| Crystal | Symmetry | Case | Theory | Remark | Result |
|---|---|---|---|---|---|
| reaction Ru(C2H5)Cp(CO)2* → RuCp(CO)2* + C2H5* on Ru(0001) precovered with 7.5 NH per nm² | - | 1.59 nm² cell | rev-vdW-DF2 | - | stretched Ru-C bond length in the TS geometry (bond breaking) 2.70 Å; modulus of the imaginary harmonic frequency of the transition structure on a rigid slab 268 cm-1; net QTAIM charge on the adsorbate in the transition state -0.99 e; ZPE correction to the forward barrier -0.05 eV |
| gas-phase dissociation SeMe(SMe) → SeMe + SMe | - | - | CCSD(T)//ωB97X-D3(BJ) | not checked against measurements | bond dissociation energy at 0 K 2.37 eV |
| free-standing (001) slab of monoclinic (P21/c) ZrO2 with 6 cation layers | - | with 2 × (O replaced by NH) on each face per 27 Å² cell | PBEsol on r²SCAN+rVV10 geometries | not checked against measurements; sensitive to the arrangement of H | absolute vacuum-level difference between the two surfaces 0.00 eV |
| a-SiO2 with a free-OH surface coverage of 1.4 groups/nm² | - | etch step (*O)3Si(OH) + HF(g) → (*O)2SiF(OH) + *OH (HF breaking the Si-O back bond), at the Si that starts bonded to O at 1.62, O at 1.64, O at 1.64 and O at 1.66 Å, whose 1.64 Å bond breaks, 1.45 nm² cell | transition-state theory on RPBE//r²SCAN+rVV10 | r2SCAN+rVV10 missed its lab check on barriers; one patch of a glass that a learned potential made; one site of one small amorphous model; the surface is metastable, as it has a lower form | log10 reaction rate (s⁻¹ per free site, from gas, 1 Torr, 25 °C) -16.3; log10 reaction rate (s⁻¹ per free site, from gas, 1 Torr, 250 °C) -8.5; log10 reaction rate (s⁻¹ per free site, from gas, 1 Torr, 600 °C) -4.3 |
| EtSH adsorbed on β-Si3N4(0001) with 6.0 F and 6.0 NH per nm² | - | coverage 0.67 per nm², intact | r²SCAN+rVV10 | - | minimum H-bond length, surface N-H···S (H···acceptor distance) 2.66 Å |
| amorphous gallium-zinc oxide (1:1 Ga:Zn) | - | Ga atom (bonded to 4 O; 3.88 Å from the defect) at interstitial H (charge -1; as H on metal; nearest metals Zn at 1.7 Å, Zn at 1.9 Å, Zn at 2.3 Å, Zn at 2.8 Å and Zn at 3.0 Å) | HSE06 on r²SCAN geometries | such values missed their lab check; a learned potential made the glass; usually not the lowest form at this charge; includes a lasting rearrangement of the glass | ⁷¹Ga quadrupolar coupling constant C_Q -20.0 MHz |
| InGaZnO4 (amorphous, low density, 5.53 g/cm³) | - | Zn atom (bonded to 4 O at 1.89 to 2.02 Å), defect-free, quenched sample 7 | LAK on r²SCAN geometries | such values missed their lab check; a learned potential made the glass | ⁶⁷Zn quadrupolar coupling constant C_Q 31.0 MHz |
| reaction TiClBr3(g) + e⁻ → TiBr3⁻(g) + Cl(g) | - | - | r²SCAN-D4//ωB97X-D3(BJ) | not checked against measurements | 0 K thermochemical threshold energy 2.13 eV |
| CH3I/Co(0001) adsorption system | - | - | r²SCAN+rVV10//rev-vdW-DF2 | the same calculation in rev-vdW-DF2 missed its lab check | E_ads (negative if bound) -1.07 eV; ΔE_f (vs. CH4(g), HI(g), H2(g)) -0.34 eV |
| electron-induced breakup of a free Ru(C6H6) molecule into atomic ruthenium, the C6H6⁺ cation and 2 outgoing electrons | - | - | ωB97M-V//ωB97X-D3(BJ) | not checked against measurements; an atom's spin-orbit lowering may be too small | 0 K thermochemical threshold energy 10.99 eV |
| HF adsorbed on graphite(0001) | - | coverage 0.77 per nm², intact | r²SCAN+rVV10 | not checked against measurements | adsorption energy E_ads (negative = exothermic) -0.15 eV |
| 4H-CSi | P63mc | Cr(Si), 4H polytype, charge -2, spin 2, on the quasi-cubic site of Si, about C3v symmetry, nucleus: C with 3 Si at 1.83 Å and 1 Cr at 2.05 Å, 2.05 Å from the atom with the most spin | PBEsol on HSE06 geometries | - | isotropic ¹³C hyperfine coupling constant -10.7 MHz; dipolar part of the ¹³C hyperfine interaction, (A∥ − A_iso)/2 -0.39 MHz; Voronoi atomic spin population ρ 0.009 electrons |
| Gd-doped tetragonal (P42/nmc) ZrO2 with Gd on 6.25% of cation sites and compensating vacancies on 1.56% of O sites | - | clamped to the polar phase's (001) plane at +1% biaxial strain, in its own lowest orientation, one quasi-random Zr30Gd2O63 cell | DFT-PBEsol | the same calculation in r2SCAN+rVV10 missed its lab check; the tetragonal cell has distorted in this method | energy relative to the polar orthorhombic Pca2_1 film -1.8 meV per formula unit |
| rutile TiO2 with 1 Ti replaced by Hf in a supercell of 16 formula units | - | stress-free, space group Fmmm | HSE06 on r²SCAN+rVV10 geometries | not checked against measurements | calculated E_g 3.4 eV |
| monoclinic (P21/c) HfO2 | - | clamped to the polar phase's (001) plane at +2% biaxial strain, in its own lowest orientation | DFT (LDA) | not checked against measurements | orientationally averaged static dielectric constant, clamped cell 17.3; out-of-plane static dielectric constant at constant strain, long and twofold axes lying in the film plane 20.0; mean high-frequency relative permittivity 4.96; lowest principal static dielectric constant at constant strain 14.5; ε_2^S (static, ε_1^S ≤ ε_2^S ≤ ε_3^S, principal values) 17.5; largest principal static dielectric constant at fixed strain 20.1 |
| polar orthorhombic (Pca21) ZrO2 with Ba on 3.12% of the cation sites and compensating vacancies on 1.56% of the O sites | - | (111) film at +1% biaxial strain, one quasi-random Zr31BaO63 cell, single domain, axis 1 the long one and 3 along the polarization as counted from fluorite | DFT (LDA) | not checked against measurements | elastic stiffness constant C44 81 GPa; elastic stiffness constant C55 80 GPa; elastic stiffness constant C66 110 GPa |
| a-In–Ga–Zn–O with cation ratio In:Ga:Zn = 2:1:2 | - | O atom (neighbours Zn at 2.00 Å (which has 4 O), Zn at 2.03 Å (4 O), In at 2.08 Å (4 O), In at 2.20 Å (5 O); 2.93 Å from the defect) at an O vacancy (charge 0; the missing O was bonded to 2 In and 2 Zn; nearest metals Zn at 1.8 Å, In at 1.9 Å, Zn at 2.2 Å, In at 2.5 Å and In at 2.9 Å) | LAK ΔSCF on r²SCAN geometries | not checked against measurements; a learned potential made the glass; it may ionize in a larger cell | XPS chemical shift ΔE_b of the O 1s level relative to its mean in the defect-free film 0.43 eV |
| decomposition of surface-bound CH2CO to surface-bound CH2C and oxygen adatom on Ir(211) | - | - | non-spin-polarized r²SCAN+rVV10//rev-vdW-DF2 in VASP | the same calculation in rev-vdW-DF2 missed its lab check; these minima needn't be the lowest | activation barrier of the forward step, referenced to the local minimum just before the saddle point 0.381 eV; reverse activation barrier from the local minimum immediately after the transition state 0.617 eV |
| gas-phase ScBr3 + AlCl3 ligand-exchange product complex before dissociation into ScBr2Cl and AlBrCl2 | - | singlet | PBE0-D3(BJ)//ωB97X-D3(BJ) | not checked against measurements | enthalpy change from the free reactants at 298 K -163.0 kJ/mol |
| decomposition of surface-bound CH3O to surface-bound HCHO and hydrogen adatom on Rh(211) | - | - | rev-vdW-DF2 | - | stretched C-H bond length in the TS geometry (bond breaking) 1.45 Å; modulus of the imaginary harmonic frequency of the transition structure on a rigid slab 791 cm-1; net QTAIM charge on the adsorbate in the transition state -0.34 e; ZPE correction to the forward barrier -0.19 eV |
| amorphous Al2O3 with 7.2 OH per nm² | - | reaction O-H* + MoO2Cl2 → O-MoO2Cl* + HCl at a full inhibitor layer of (diethylamino)trimethylsilane (bound by SiMe3(NEt2) + H* → SiC3H9* + C4H11N; 2.7 per nm²), less one molecule per cell,, 1.11 nm² cell | ωB97M-V//r²SCAN+rVV10 | not checked against measurements; one patch of a glass that a learned potential made; the slab has a lower form | TS energy relative to separated reactants 0.04 eV; energy barrier with respect to the adsorbed state 1.30 eV; energy of the adsorbed products relative to the separated reactants -0.67 eV; reaction energy between isolated reactants and isolated products -0.31 eV |
| gaseous Hf(NH3) | - | name: amminehafnium | B2GP-PLYP-D3(BJ)//ωB97X-D3(BJ) | not checked against measurements; spin-contaminated | IE_v 5.35 eV; adiabatic ionization potential 5.27 eV |
| C on O's site in a stack of amorphous SiO2 between Ru(0001) electrodes with 1.1 more O per nm² | - | 1.1 Å from the electrode's outer plane at interface 1, at a site bonded to 1 Ru + 1 Si, 10.5×10¹³ per cm² | LAK | one site in one model; the defect moves or rebonds away from this site | electrons donated by the defect to the electrode (Bader) -0.09; Q_Bader(C) -1.41 e |
| OZn | - | Bi(Zn), charge +1, no free-carrier scattering, 1e20 defects/cm³ | r²SCAN + T-matrix and Boltzmann transport | this method missed its lab check on dopants that give free carriers; the longest shear waves are probably too slow | average phonon-defect scattering rate at 0.5 THz due to the mass difference only 0.065 ns⁻¹; average phonon-defect scattering rate at 1 THz due to the mass difference only 1.3 ns⁻¹ |
| bare TiSi2 (C54) (001) | - | reaction MoCl5 → MoCl4* + Cl* at a full inhibitor layer of (dimethylamino)trimethylsilane (bound by SiMe3(NMe2) → SiC3H9* + C2H6N*; 1.3 per nm²), 1.57 nm² cell, gas at 10 Pa | transition-state theory on rev-vdW-DF2//r²SCAN+rVV10 | not checked against measurements; from a constrained structure, not a true saddle; other bonds change too; the product can fall back, so it assumes a further step that takes 1 s; the slab has a lower form; with estimated vibrations | log10 of the net turnover frequency in s⁻¹ at 250 °C, neglecting competing reactions -4.3; log10 of the net turnover frequency in s⁻¹ at 400 °C, neglecting competing reactions -2.9; log10 of the net turnover frequency in s⁻¹ at 550 °C, neglecting competing reactions -2.0 |
| the gas-phase dissociation Zr(NEt2) → Zr + NEt2 | - | - | PBE0-D3(BJ)//ωB97X-D3(BJ) | not checked against measurements; a ground state's spin is unsure; an atom's spin-orbit lowering may be too small | bond dissociation energy at 0 K 3.46 eV |
| Si | - | I(Si) | r²SCAN with HSE06 band edges | such peaks were too low in GaN | photoluminescence peak energy for radiative recombination of a conduction-band electron with the defect in charge state +2 0.71 eV |
| isolated neutral Fe–Pd atom pair | - | lowest electronic state found, head-on collision, by centre-of-mass energy | scalar-relativistic ωB97M-V | not checked against measurements | classical turning point at 1000 eV 0.603 Å; classical turning point at 3000 eV 0.4268 Å |
| amorphous HfF4 | - | ligand transfer F* + SiCl4 → Cl* + SiFCl3, which hands Cl to a top Hf atom (originally bonded to 6 F), 1.39 nm² cell | transition-state theory on HSE06-D3(BJ)//r²SCAN+rVV10 | r2SCAN+rVV10 missed its lab check on barriers; one site of one small amorphous model | log10 of the rate per empty site in s⁻¹ for gas-phase reactant at 1 Torr crossing the barrier at 150 °C -2.4; log10 of the rate per empty site in s⁻¹ for gas-phase reactant at 1 Torr crossing the barrier at 250 °C -1.9; log10 of the rate per empty site in s⁻¹ for gas-phase reactant at 1 Torr crossing the barrier at 350 °C -1.6; log10 of the surface reaction rate constant in s⁻¹ at 150 °C, from the adsorbed state 2.4; log10 of the surface reaction rate constant in s⁻¹ at 250 °C, from the adsorbed state 4.1; log10 of the surface reaction rate constant in s⁻¹ at 350 °C, from the adsorbed state 5.2 |
| Si-N bond breaking by acid hydrolysis (H3O⁺, aqueous) in the Si(CH2SiH3)(OH)2-NHSiH3 cluster model of SiCN | - | 3 further explicit waters, etchant at 1 mol/L, associative path | LC-ωPBE-D3(BJ)/SMD//B3LYP-D4 | this method missed its lab check; the change with temperature is unreliable; ωB97M-V's Si-N barriers are far below those from measured etch rates | log10 of the Eyring rate constant per bond (s⁻¹) at 80 °C and 1 M etchant 4.3; log10 of the Eyring rate constant per bond (s⁻¹) at 160 °C and 1 M etchant 3.9 |
| InAs (F-43m) with Cd on 1.56% of the In sites (2.8×10²⁰ cm⁻³) | - | periodic array of neutral dopants, at the undoped r2SCAN+rVV10 lattice, no spin-orbit coupling | DFT-r2SCAN | not checked against measurements | valence-band shift ΔE_v relative to the undoped crystal, aligned at the host cores 0.044 eV; spectral weight retained by the valence band edge 97 %; Cd-projected weight of the valence-band edge 1.4 %; host-core-aligned shift of the conduction band minimum (CBM) with doping 0.035 eV; spectral weight retained by the conduction band edge 99 %; projection of the CBM state onto Cd 0.5 % |
| COH adsorbed on Si-terminated PtSi(011) (axes b < a < c) | - | - | rev-vdW-DF2 | the surface itself rearranges | q_ads (Bader) -1.14 e; adsorption-induced work function shift Δφ for a surface area of 1.58 nm² per adsorbate -0.25 eV; highest harmonic vibrational frequency of the adsorbate 3521 cm-1 |